formula; space group; system; functional; remark; substitution energy [eV]
Hf2TiSe4Te2; C2/m; Hf-site Y (Y_Hf), 1 out of 6; r2SCAN+D3(BJ); -; -0.52
Hf3Ti7Ga3Sb3; P-62m; Sb-site Ge (Ge_Sb), 1 out of 6; r2SCAN+SOC; doubtful: it includes the strain energy of another functional's geometry; -0.48
Bi3SbSe3; P21/m; Bi-site Ge (Ge_Bi) (next to 1 Sb and 5 Se), 1 out of 12; HSE06; doubtful: it includes the strain energy of another functional's geometry; 0.85
Ba2HfMoO6; Fm-3m; Ba-site K (K_Ba), 1 out of 8; r2SCAN; doubtful; 2.14
Zr4RhGe; I422; Zr-site Y (Y_Zr), 1 out of 16; r2SCAN+SOC; doubtful: it includes the strain energy of another functional's geometry; 0.42
Si; Ia-3; Mg substituting for Si, 1 in 64; PBEsol; -; 0.92
Na2RaAs2; I4/mmm; As-site Sn (Sn_As), 1 out of 18; r2SCAN; -; 1.24
ScZrSi; P31m; Si-site Ge (Ge_Si) (next to 6 Sc and 3 Zr), 1 out of 18; PET-OMAD-S (machine-learned potential); -; -0.07
In3Ga3P2Sb4; Cm; In-site Al (Al_In) (site 3 of 3), 1 out of 9; PBEsol; -; -0.44
SrCu2O3; Cmmm; Sr-site Cd (Cd_Sr), 1 out of 6; PBEsol; -; 4.49
Sc4ZrAg3; P4/mmm; Ag-site Au (Au_Ag) (14-fold site), 1 out of 12; r2SCAN+SOC; doubtful: it includes the strain energy of another functional's geometry; -1.36
Ta2O5; Cmmm; Ta-site Ir (Ir_Ta), 1 out of 8; r2SCAN+D3(BJ); -; 9.14
SrBi2O4; C2/m; Sr-site Lu (Lu_Sr), 1 out of 4; rVV10; -; -0.66
BaIrGa6; P4/mmm; Ba-site La (La_Ba), 1 out of 4; PET-MAD-S 1.6 (machine-learned potential); -; -0.74
LaNi6Cu6; C2/m; Ni-site Co (Co_Ni) (12-fold site), 1 out of 12; AM05; doubtful: it includes the strain energy of another functional's geometry; 0.63
Ba6PtS5; C2/m; S-site Cl (Cl_S) (site 3 of 3), 1 out of 15; PBEsol; -; 0.13
MgCu2SbS4; I-42m; Cu-site Li (Li_Cu), 1 out of 8; HSE06; doubtful: it includes the strain energy of another functional's geometry; -1.63
KBa2TlI6; R3; Na substituting for Ba (site 1 of 2), 1 in 8; PBEsol; -; 3.51
Y5Zn2Bi; I4/mcm; Zn-site In (In_Zn), 1 out of 8; BEEF-vdW; doubtful: it includes the strain energy of another functional's geometry; -0.14
BaPd6Sb4; P-6m2; Sb-site Cd (Cd_Sb) (9-fold site), 1 out of 12; HSE06; -; 0.55
SrHfP2; R3m; P-site Te (Te_P) (6-fold site), 1 out of 14; r2SCAN; -; 0.33
YVO4; I41/amd; vanadium-site Ni (Ni_V), 1 out of 8; PBEsol; doubtful; 9.11
Co3Si; P63/mmc; Si-site Ir (Ir_Si), 1 out of 6; OFR2; doubtful: it includes the strain energy of another functional's geometry; 1.61
ScHf2NbO8; C2; O-site N (N_O) (4-fold site), 1 out of 16; HSE06; -; 5.46
Cu2Sb-type MnAlGe; P4/nmm; Ga substituting for Ge, 1 in 8; optPBE-vdW; doubtful: it includes the strain energy of another functional's geometry; -0.09
FeSi-type PdAl; -; Pd-site W (W_Pd), 1 out of 16; WC; doubtful: it includes the strain energy of another functional's geometry; 3.39
MgZn5SeTe5; P1; Zn-site Hg (Hg_Zn) (site 1 of 5), 1 out of 10; r2SCAN; -; 0.89
FeGa5; I4/mcm; Fe-site Co (Co_Fe), 1 out of 8; PBEsol; -; -0.46
Ba2GeP2; P21/c; Sn substituting for Ge, 1 in 8; SevenNet-0 (machine-learned potential); -; 0.24
Ti2Ge; I4/mmm; Ge-site Sn (Sn_Ge), 1 out of 10; r2SCAN+SOC; -; 1.13
Sc2Ni5Cu5; Pmmm; Sc-site Hf (Hf_Sc) (next to 10 Cu and 8 Ni), 1 out of 4; SCAN+rVV10; doubtful: it includes the strain energy of another functional's geometry; 0.44
B11 TiAu; P4/nmm; As substituting for Au, 1 in 16; TM; doubtful: it includes the strain energy of another functional's geometry; -0.11